First-principles data

According to LC-ωPBE-D3(BJ)/SMD//B3LYP-D4, the aqueous oxidation of the Si-Sb bond of SiF3-SbH2 (a cluster model of antimony-doped silicon) by HO2⁻ (3 further explicit waters, etchant at 1 mol/L, multistep oxidation) (remark: this method missed its lab check; no saddle was found, so a constrained structure stands in for it) has a ΔG of TS1 for Si-O bond formation at 25 °C with respect to the separate reactants of 20.2 kJ mol⁻¹.